When La15InMo8O48 [Cm] is calculated with HSE06 hybrid DFT, the net magnetic moment is 0.00 μB/atom.
When the (100) surface of Sb2Te3 [Pnma] is calculated with HSE06, as a correction to r2SCAN+rVV10, the ionisation energy by HSE06 is 4.67 eV and the electron affinity by HSE06 is 4.04 eV.
We ran r2SCAN meta-GGA on Ti$_2$CuGa [P4/mmm, no. 123] and found that its volume is 14.9 Å³/atom.
We ran r2SCAN meta-GGA on L21 Ni$_2$MnSb and found that its energy of the cheapest swap of two unlike atoms is 0.72 eV.
We ran r2SCAN+rVV10 on the (111) face of Ag$_2$CdSnSeS$_3$ [Cm, no. 8] (remark: a learned potential puts a cut that couldn't be used 0.15 J/m² lower) and found that its semilocal ionisation energy is 5.71 eV and its semilocal electron affinity is 5.23 eV.
When Zr3IrN [Cmcm] is calculated with r2SCAN meta-GGA, the volume is 16.9 Å³/atom.
When the (10-13) surface of Hf2InN [P63/mmc] is calculated with r2SCAN meta-GGA, the surface energy is 1.68 J/m2.
We ran r2SCAN meta-GGA on Y$_6$O [Pnma, no. 62] and found that its shear modulus is 29 GPa and its Young's modulus is 73 GPa.
When a neutral C vacancy in Ti4WC5 [R-3m] is calculated with r2SCAN meta-GGA, the change of the net moment by a vacancy is 0.00 μB.
When CsCl-type HfRh is calculated with GGA-PBEsol, the theoretical band gap is 0.00 eV. In the lab, HfRh (phase not stated) shows a band gap of 0 eV (a metal, no gap).
We ran r2SCAN meta-GGA on TiOsCu [P6$_3$/mmc, no. 194] and found that its density is 12.31 g/cm³, its energy above competing phases is 236 meV/atom, its cohesive energy is 5.87 eV/atom and its states at Fermi level is 0.37 per eV per atom.
We ran r2SCAN meta-GGA on the (001) face of Zr$_2$TiC$_2$ [C2/m, no. 12] and found that its work function is 2.86 eV.
When Mn$_{13}$Ge$_2$ [P-3m1, no. 164] is calculated with r2SCAN meta-GGA, the bulk modulus is 83 GPa.
We ran r2SCAN meta-GGA on La$_3$AuO [Pnma, no. 62] and found that its net magnetic moment is 0.00 μB/atom.
We ran r2SCAN+rVV10 on the (10-14) surface of KZrS2 [R-3m] and found that its work function is 2.75 eV.
We ran r2SCAN meta-GGA on the (20-3) surface of Ba7Sr8CrO16 [C2/m] and found that its surface energy is 0.62 J/m2.